DFT results

formula & system & method & remark & transition-state energy relative to the separately adsorbed reactants [eV] \\
\hline
CHCHC* + O* → CCHC* + OH* on Ru(0001) & - & RPBE//rev-vdW-DF2 & - & 1.76 \\
Ta(CH$_{3}$)$_{3}$Cl$_{2}$* + SiCl$_{3}$* → Ta(CH$_{3}$)$_{3}$Cl* + SiCl$_{4}$* on TaSi$_{2}$(10$\bar{1}$2) (Si termination) & - & r²SCAN+rVV10//rev-vdW-DF2 & the same calculation in rev-vdW-DF2 missed its lab check & 1.69 \\
CH$_{3}$C(O)$_{2}$CHC(C)O* + O* → CH$_{3}$C(O)$_{2}$CC(C)O* + OH* on Mo(110) & - & RPBE//rev-vdW-DF2 & - & 2.20 \\
reaction Ti(N(CH3)2)3(Cp)* + H* → Ti(N(CH3)2)2(Cp)* + HN(CH3)2* on Si-terminated C54-TiSi2(111) & - & optB88-vdW//rev-vdW-DF2 & the same calculation in rev-vdW-DF2 missed its lab check; the saddle is only one stage's, and another may be higher; DFT didn't follow the whole path & 0.86 \\
the reaction CH2C* + O* → CHC* + OH* on Rh(211) & - & RPBE//rev-vdW-DF2 & - & 1.26 \\
reaction of adsorbed cyclo[CH(O)CHCHCHCH] with adsorbed O to adsorbed cyclo[CCHCH(O)CHCH] and OH on W(110) & - & RPBE//rev-vdW-DF2 & - & 1.70 \\
reaction Ti(N(CH3)2)2Cp(NH)* + H* → Ti(N(CH3)2)Cp(NH)* + HN(CH3)2* on N/Ti-terminated TiN(100) & - & optB88-vdW//rev-vdW-DF2 & the same calculation in rev-vdW-DF2 missed its lab check & 1.12 \\
the reaction CH3* + O* → CH2* + OH* on Ir(211) & - & r²SCAN+rVV10//rev-vdW-DF2 & the same calculation in rev-vdW-DF2 missed its lab check & 1.57 \\
conversion of NH$_{3}$* and I* to NH$_{2}$* and HI* on the Si-terminated (210) facet of TiSi (unit cell with b < c < a) & - & rev-vdW-DF2 & this method missed its lab check; a lower minimum lies just before the saddle & 1.73 \\
Al(CH$_{3}$)$_{2}$* + TaBr$_{5}$* → Al(CH$_{3}$)$_{2}$Br* + TaBr$_{4}$* on Al$_{3}$Ta(110) (Al termination) & - & optB88-vdW//rev-vdW-DF2 & the same calculation in rev-vdW-DF2 missed its lab check; a lower minimum lies just before the saddle; the top lies below the separated reactants or products & -0.13 \\
reaction TiH(N(CH3)2)2Cl* + H* → Ti(N(CH3)2)2Cl* + H2* on Al-terminated γ-TiAl(110) & - & optB88-vdW//rev-vdW-DF2 & the same calculation in rev-vdW-DF2 missed its lab check; the saddle is only one stage's, and another may be higher; DFT didn't follow the whole path & 1.37 \\
reaction Ru(acac)2* + H* → Ru(acac)* + Hacac* on Ru/Si-terminated CsCl-type RuSi(110) & Hacac: acetylacetone (enol), acac: acetylacetonate & r²SCAN+rVV10//rev-vdW-DF2 & the same calculation in rev-vdW-DF2 missed its lab check; the surface itself rearranges; the barrier may be too low, as DFT didn't follow the whole path; DFT didn't follow the whole path & 1.43 \\
adsorbed H$_{2}$O + adsorbed Br → adsorbed HBr + adsorbed OH on Si-terminated tetragonal MoSi$_{2}$(112) & - & RPBE//rev-vdW-DF2 & a lower minimum lies just before the saddle; the top lies below the separated reactants or products & 0.36 \\
MoO$_{2}$Br$_{2}$* + SiCl$_{3}$* → MoO$_{2}$Br* + SiBrCl$_{3}$* on Mo$_{3}$Si(110) (Si termination) & - & RPBE//rev-vdW-DF2 & the top lies below the separated reactants or products & 0.58 \\
the reaction CH3CH(CH)NC(CH3)O* + O* → CH3CH(C)NC(CH3)O* + OH* on Co(0001) & - & optB88-vdW//rev-vdW-DF2 & the same calculation in rev-vdW-DF2 missed its lab check & 1.23 \\
elementary step CoH* + H* → Co* + H$_{2}$* on CoSi$_{2}$(111) with Si termination & - & RPBE//rev-vdW-DF2 & probably too high; only an estimate, as no saddle converged & 0.35 \\
elementary step TiI* + H* → Ti* + HI* on Al$_{3}$Ti(110) with Al termination & - & RPBE//rev-vdW-DF2 & a lower minimum lies just before the saddle; the top lies below the separated reactants or products & 2.13 \\
the reaction NiCl2* + H* → NiCl* + HCl* on Al/Ni-terminated NiAl(110) & - & optB88-vdW//rev-vdW-DF2 & the same calculation in rev-vdW-DF2 missed its lab check & 1.42 \\
surface step AlH$_{3}$* + ScI$_{3}$* → AlH$_{3}$I* + ScI$_{2}$* on the Al/Sc-terminated (111) face of Al$_{3}$Sc & - & optB88-vdW//rev-vdW-DF2 & the same calculation in rev-vdW-DF2 missed its lab check; the barrier may be too low, as DFT didn't follow the whole path; the top lies below the separated reactants or products & 1.39 \\
reaction Ir(CH$_{3}$)F$_{5}$* + H* → IrF$_{5}$* + CH$_{4}$* on the Al/Ir-terminated IrAl(110) surface & - & rev-vdW-DF2 & this method missed its lab check; only an estimate, as no saddle converged & 1.24 \\
the reaction MoNF2* + H* → MoNF* + HF* on Mo/N-terminated β-Mo2N(001) & - & RPBE//rev-vdW-DF2 & - & 1.69 \\